Simulation summary

[Ru(C2O4)(H2O)4] (solvent: water), octahedral, singlet, ligand bound by 2 carboxyl O; ligand, in any protonation state: oxalate by ωB97M-V/SMD//B3LYP-D4 with no outer waters → partial charge on Ru from IAO population analysis 0.90 e, intrinsic atomic orbital charge on the oxalate ligand -1.53 e, mean IAO charge of the aqua ligands 0.16 e, net atomic charge of the most positive H from IAO population analysis 0.435 e
dissociative attachment of a free electron to WF4Cl2 (gas phase, products WF4Cl⁻ and Cl) by r²SCAN-D4//ωB97X-D3(BJ) (remark: not checked against measurements) → 0 K thermochemical limit for the reaction 1.07 eV